First-principles data

bare C54-TiSi2(001) versus amorphous SiO2 with 4.1 OH per nm², initial uptake of MoCl5 after the inhibitor (dimethylamino)trimethylsilane (100 Pa; a full layer wherever it stays), precursor at 10 Pa
functional: transition-state theory on optB88-vdW//r2SCAN+rVV10 (no better than guessing on published processes)
remark: r2SCAN+rVV10 missed its lab check on sticking probabilities; first steps on ideal surfaces, not a film's selectivity; one patch of a glass that a learned potential made; the slab has a lower form; this approach missed its lab check on selectivity
decades of uptake selectivity, TiSi2(001) over SiO2, at 250 °C: 13.7